the reaction CH2CCHCCH2* → CH2CCHCCH* + H* on Al/Ni-terminated NiAl(110); harmonic transition-state theory on RPBE//rev-vdW-DF2; lg(k_fwd/s⁻¹) at 200 °C: 1.7; lg(k_fwd/s⁻¹) at 300 °C: 3.7; lg(k_fwd/s⁻¹) at 400 °C: 5.1; log10 of the reverse rate constant in s⁻¹ at 300 °C, per site at unit coverages: 5.1
the reaction CHCHC(CHC)CHC* + O* → CCHC(CHC)CHC* + OH* on Co(0001); optB88-vdW//rev-vdW-DF2 (remark: not checked against measurements); reaction energy at infinite separation of the adsorbed species: 0.34 eV